Computed values

Task: estimate the HISS result for the Ru_Hf defect in m-HfO2 (N↑ − N↓ equivalent to 1 μB at q = -3 and 0 μB at q = -4, higher-lying local minimum at q = -3) (remark: one charge is never the lowest (negative U); a lower electronic state was found; one vibration describes it poorly; such values missed their lab check).
Answer: S (q = -3, from the q = -4 geometry) 66, effective phonon energy at charge -3, -3/-4 configuration coordinate 25 meV, S (q = -4, from the q = -3 geometry) 73 and effective phonon energy at charge -4, -3/-4 configuration coordinate 25 meV

Task: estimate the RPBE//rev-vdW-DF2 result for the Ni(111) surface with adsorbed single Ni atoms (slab area 0.85 × 10⁻¹⁴ cm² per cell) (remark: not checked against measurements).
Answer: E_form per adsorbate (mean, 1.2 nm⁻², μ_Ni = bulk Ni) 1.05 eV and E_form per adsorbate (mean, 18.9 nm⁻², μ_Ni = bulk Ni) 0.00 eV

Task: estimate the PBEsol ΔSCF on r2SCAN+rVV10 geometries result for a surface Zn atom (bonded to 2 O, and to 2 Cl of the adsorbate; 1.4 Å above the adsorbate-free surface's top heavy atom) beside the adsorbed product of the step HfCl3* → HfCl2* + Cl* (earlier: HfCl4 dissociates at its bond to Cl) on clean wurtzite ZnO(10-10) (θ = 0.75 nm⁻²) (remark: its lab check passed, but had no case like this; the product may have lower forms).
Answer: zinc 2p3/2 core-electron binding energy shift (ΔCEBE) from the same level in the substrate 1.34 eV

Q: What does r2SCAN+rVV10 give for a 5-layer stack of WS2 in AbA BcB AbA BaB AbA stacking (sites lettered from the bottom, anions in capitals) (remark: not checked against measurements)?
A: The interlayer adhesion energy per interface is 22.52 meV/Å², the potential step (top vacuum minus bottom vacuum) is 1.1 mV and the 2D polarization P_z (+z upward, normal to the layers) is 0.010 pC/m.

Q: What does r2SCAN+rVV10 give for one Al atom on free-standing monolayer 1T-HfS2 with two S vacancies, one in each face and as close as they can be (where it lands) (remark: the spin state depends on the k-mesh)?
A: The Hirshfeld magnetic moment of Al is 0.14 μ_B and the M_tot is 3 μ_B.

Task: estimate the RPBE + transition-state theory with r2SCAN vibrations result for the Al adatom on Al/Ni-terminated D513 Ni2Al3(01-11) (bulk-truncated surface, most stable termination) (remark: the same calculation in r2SCAN missed its lab check on pure metals' adatoms; this ideal face wouldn't be stable in equilibrium).
Answer: log10 D of the defect itself, not weighted by its concentration, in cm²/s at 300 °C along [100] -6.1, log10(δD_s / cm³ s⁻¹) at 100 °C along [100], stoichiometric crystal -19.5, log10(δD_s / cm³ s⁻¹) at 300 °C along [100], stoichiometric crystal -16.3 and log10(δD_s / cm³ s⁻¹) at 400 °C along [100], stoichiometric crystal -15.5

Task: estimate the ωB97M-V//ωB97X-D3(BJ) result for gaseous W(CO)4(OH2) (name: aquatetracarbonyltungsten).
Answer: W 5d contribution to the orbital from which the electron is removed in vertical ionisation 55 %, O 2p contribution to the orbital from which the electron is removed in vertical ionisation 24 %, C 2p contribution to the orbital from which the electron is removed in vertical ionisation 15 % and r.m.s. radius of the orbital that loses an electron on vertical ionisation 1.8 Å

Q: What does DFT-r2SCAN give for the Σ = 5 (210) symmetric tilt boundary about [001] in fcc aluminum decorated with substitutional bismuth (one bismuth atom for every 0.18 nm² of grain boundary, elongated normal to it at 0 K with transverse dimensions constrained, 32-site bicrystal of least width 4.0 Å, boundaries separated by 15 Å, strain based on the clean bicrystal's length, positive values tensile)?
A: The normal component of stress at 0% extension is -7.2 GPa, the normal component of stress at 3% extension is -2.9 GPa, the normal component of stress at 6% extension is 0.8 GPa, the normal component of stress at 9% extension is 3.2 GPa, the normal component of stress at 12% extension is 4.3 GPa and the normal component of stress at 15% extension is 3.4 GPa.

Task: estimate the rev-vdW-DF2 result for the band of the Ge-H stretch of GeH bonded to three Ge (one mode per cell) at the reacting site after the step O-H* + Hf(NMe2)4 → O-Hf(NMe2)3* + HNMe2 on Ge(100)-(2×1), with one OH and one H on each dimer, and every OH on the same side of the row (1.3 nm² cell) (remark: the product may have lower forms).
Answer: ν̃_harm 2005 cm-1

Task: estimate the DLPNO-CCSD(T)/CBS//B3LYP-D4 plus ωB97M-V/SMD solvation result for the oxidative attack of H2O2 on the Si–Si bond of SiH2(OH)–SiF3 (a cluster representing silicon) in water (explicit solvation by 3 extra waters, 1 molar etchant, oxidation in more than one elementary step) (remark: this method missed its lab check).
Answer: Gibbs free energy barrier at 25 °C (largest rise from the reactants or any preceding minimum) 54.4 kJ mol⁻¹ and log10 of the Eyring rate constant per bond (s⁻¹) at 25 °C and 1 M etchant 3.3

Q: What does r2SCAN+rVV10 give for a C atom (bonded to 3 H and Si, and to W of the surface) of intact adsorbed SiMe3(NHSiMe3) on pristine W(110) (θ = 0.88 nm⁻²) (remark: at best metastable, as a reacted form is lower)?
A: The d_min(C–H) is 1.09 Å, the maximum bond distance r_max(C–H) is 1.12 Å, the internuclear distance of the carbon-silicon bond is 1.86 Å, the C(adsorbate)-W(surface) bond distance is 2.65 Å and the vertical position with respect to the top non-H surface atom prior to adsorption is 2.7 Å.

Q: What does r2SCAN+rVV10 give for polar Pca2₁ ZrO2 containing Al on 6.25% of cation sites together with compensating O-site vacancies on 1.56% of O sites (stress-free, one Zr30Al2O63 SQS, monodomain, 1 = long axis, 3 = polarization direction with fluorite as the nonpolar reference) (remark: not checked against measurements; functionals disagree widely)?
A: The piezoelectric stress constant e33 is -1.41 C m⁻².

Q: What does optB88-vdW//rev-vdW-DF2 give for AlCl* and N(CH3)2* formation from Al(N(CH3)2)Cl* on the CoAl(110) surface terminated by aluminum and cobalt (remark: the same calculation in rev-vdW-DF2 missed its lab check)?
A: The activation barrier relative to the adsorbed reactant is 0.63 eV.

Task: estimate the HSE06 on r2SCAN geometries result for an O atom (bonded to 1 In, 1 Ga and 1 Zn at 1.81 to 2.14 Å) in amorphous In-Ga-Zn oxide (In:Ga:Zn = 1:1:4) (defect-free, quenched sample 3) (remark: such values missed their lab check; a learned potential made the glass).
Answer: ¹⁷O quadrupolar coupling constant C_Q 5.37 MHz

Task: estimate the DFT-r2SCAN result for an O atom (bonded to 1 In and 2 Ga; 3.51 Å from the defect) at interstitial H (charge -1; as a hydroxyl; nearest metals Ga at 2.5 Å, In at 2.6 Å, Ga at 2.7 Å, Ga at 3.0 Å and Ga at 3.1 Å) in amorphous In-Ga-O with In:Ga = 1:5 (remark: not checked against measurements; a learned potential made the glass; metals trap two of the electrons, and in HSE06 such forms are almost never as stable as charge +1; without the cell's charged background, about 0.2 eV higher per unit of positive charge; with the core hole its sign may differ).
Answer: initial-state ΔBE(O 1s) vs. the O mean in the defect-free film -0.40 eV and O 1s BE shift (initial state only, same atom, defective minus pristine) -0.15 eV

Q: What does DFT-r2SCAN give for an O atom (bonded to 1 In and 2 Ga; 3.47 Å from the defect) at an O vacancy (charge +2; the missing O was bonded to 2 In and 1 Zn; nearest metals Zn at 2.0 Å, In at 2.3 Å, In at 2.6 Å, Ga at 3.2 Å and Zn at 3.3 Å) in amorphous In-Ga-Zn-O (In:Ga:Zn = 3:1:2) (remark: such values missed their lab check; a learned potential made the glass)?
A: The ¹⁷O quadrupolar coupling constant C_Q is 6.16 MHz and the η_Q is 0.50.

Task: estimate the DFT-r2SCAN result for Ba-doped tetragonal (P42/nmc) Hf0.5Zr0.5O2 with Ba on 3.12% of cation sites and compensating vacancies on 1.56% of O sites (polar-phase (001) in-plane lattice, ε_∥ = 0%, this phase in its lowest-energy epitaxial orientation, single quasirandom Zr16Hf15BaO63 supercell) (remark: the same calculation in r2SCAN+rVV10 missed its lab check; the tetragonal cell is distorted, and is tetragonal only on average).
Answer: mean static k value at fixed strain 36.0, clamped out-of-plane static dielectric constant with the c axis lying in the film plane 37.4, smallest principal static relative permittivity, strain-clamped 30.7, second-largest principal static permittivity at constant strain 37.9 and maximum principal static dielectric constant, strain-clamped 39.3

Task: estimate the DFT-r2SCAN result for an O atom (bonded to 1 Ga and 2 Zn; 2.98 Å from the defect) at an O vacancy holding two H (charge +2; as one H on metal and a hydroxyl; the missing O was bonded to 2 Ga and 1 Zn; nearest metals Ga at 1.8 Å, Ga at 1.9 Å, Zn at 2.3 Å, Zn at 2.7 Å and Zn at 3.6 Å) in amorphous Ga-Zn-O with Ga:Zn = 1:2 (remark: such values missed their lab check; a learned potential made the glass).
Answer: ¹⁷O quadrupolar coupling constant C_Q 4.37 MHz and η_Q 0.63

Q: What does ωB97M-V//ωB97X-D3(BJ) give for the gas-phase DEA reaction WF5Cl + e⁻ → WF5 + Cl⁻ (remark: not checked against measurements)?
A: The thermochemical threshold at 0 K is -0.48 eV.

Task: estimate the transition-state theory on HSE06-D3(BJ)//r2SCAN+rVV10 result for the reaction Ru(acac)2(CO)2 → Ru(acac)2(CO)* + CO (Ru(acac)2(CO)2 = bis(acetylacetonato)dicarbonylruthenium) on β-phase Si3N4(0001) covered by 6.0 OH and 6.0 NH per nm² (10 Pa gas pressure, 1.50 nm² cell) (remark: r2SCAN+rVV10 missed its lab check on sticking probabilities; a lower path may exist; the saddle may be that of another motion; the slab has a lower form; with estimated vibrations).
Answer: common logarithm of the net per-site reaction rate in s⁻¹ at 150 °C, competition from other reactions ignored -14.5, common logarithm of the net per-site reaction rate in s⁻¹ at 250 °C, competition from other reactions ignored -12.3, common logarithm of the net per-site reaction rate in s⁻¹ at 350 °C, competition from other reactions ignored -10.7 and common logarithm of the net per-site reaction rate in s⁻¹ at 450 °C, competition from other reactions ignored -9.6

Q: What does B2GP-PLYP-D3(BJ)//ωB97X-D3(BJ) give for gaseous TeBr4 (name: tellurium tetrabromide) (remark: not checked against measurements)?
A: The vertical IE is 9.49 eV, the adiabatic ionization energy is 9.21 eV, the EA (vertical) is 2.10 eV, the adiabatic electron affinity (AEA) is 3.50 eV and the anion vertical detachment energy is 4.25 eV.

Task: estimate the DFT-HSE06 result for the F_C–O_i pair in 4H-SiC (4H polytype, charge 0, spin 1/2, on the quasi-cubic site of C, about Cs symmetry, nucleus: Si with 4 C at 1.88 to 1.92 Å, 2.85 Å from the atom with the most spin, mean of 2 alike) (remark: probably depends on the cell's size; the isotropic part lacks core polarization).
Answer: Si-29 contact hyperfine constant -30.5 MHz and ²⁹Si dipolar hyperfine coupling T (A∥ = a_iso + 2T) -2.54 MHz

Task: estimate the scalar-relativistic ωB97M-V result for a two-atom system of uncharged S and Nb in free space (lowest-energy electronic solution found, vs. two non-interacting atoms) (remark: not checked against measurements).
Answer: potential energy of interaction with the atoms 1.1 Å apart 71.33 eV, potential energy of interaction with the atoms 1.2 Å apart 45.11 eV, potential energy of interaction with the atoms 1.3 Å apart 27.58 eV, potential energy of interaction with the atoms 1.4 Å apart 15.89 eV, potential energy of interaction with the atoms 1.5 Å apart 8.009 eV and potential energy of interaction with the atoms 1.6 Å apart 2.704 eV

Task: estimate the ωB97M-V/C-PCM//B3LYP-D4 result for the cleavage of the Si–Si bond in the Si cluster model SiH2(OH)-SiH2SiH3 by HF in water (1 M etchant, 3 more waters treated explicitly, associative channel) (remark: this method missed its lab check; the change with temperature is unreliable).
Answer: log10 of the Eyring rate constant per bond (s⁻¹) at 80 °C and 1 M etchant -1.0